Computed values

With PET-OMat-S (machine-learned potential), we obtain for orthorhombic NiPdSi₂ (Pmn2₁) a lowest optical-branch frequency at the BZ center (negative for an imaginary mode) of 101.2 cm^-1.
Calculations on orthorhombic W₂CoPtP₂ (Pmn2₁) with PBEsol (remark: doubtful: it includes the strain energy of another functional's geometry) yield a heat of formation of -0.29 eV atom⁻¹.
With r2SCAN, we obtain for rhombohedral KNaSb₂O₆ (R3) (remark: doubtful) a mh* (harmonic average over directions) of 4.253 mₑ.
With WC, we obtain for the (010) surface of cotunnite (PbCl2) (Pnma) (4.5 Å film) an IP of 7.27 eV.
Calculations on orthorhombic PtNiSi₂ (010) (Pmc2₁) (5.8 Å thick) with r2SCAN+rVV10 yield a work function Φ of 4.81 eV.
Calculations on an atomically thin sheet of BiSbSeTe₂ with PBEsol yield a calculated largest gap near EF of 0.646 eV and a calculated HOMO-LUMO gap of 0.646 eV.
Calculations on CoNiO3 (R3c) with SevenNet-l3i5 (machine-learned potential) yield a G_Hill of 38.02 GPa, a Young's modulus E in the Hill approximation of 106.3 GPa, a max. Γ phonon freq. (computed cell) of 388.7 cm^-1, a mixing energy relative to Ni₂O₃ and Co₂O₃ in the R-3c structure of -23.91 meV/atom, a Poisson's ratio (Hill) of 0.398 and a longitudinal wave velocity of the polycrystalline aggregate of 6.135 km s⁻¹.
With HSEsol, we obtain for carbon incorporated on the nitrogen sublattice in tetragonal LiH₂N (dopant: C, 25%) a calculated HOMO-LUMO gap of 2.807 eV, a net spin magnetization integrated over the cell of 1 Bohr magnetons and a maximum local spin moment of 0.407 Bohr magnetons.
With RPBE, we obtain for rocksalt NaF (001) (11.4 Å thick) an E_vac − E_CBM of 0.64 eV.
With PBE, we obtain for cubic LiMg₂Ag (110) (Fm-3m) (4.7 Å thick) a work function Φ of 3.54 eV.
Calculations on an atomically thin sheet of W₃SeS₅ with SCAN (remark: doubtful) yield an E_vac − E_CBM of 4.04 eV.
Calculations on a neutral tungsten vacancy (site 2 of 3) in trigonal W₃MoSSe₇ (P3m1) (calculated in a cell of 36 atoms) with r2SCAN+D3(BJ) yield a mean outward NN displacement Δr around the defect of -0.002 Å and a maximum host-atom displacement Δr_max of 0.035 Å.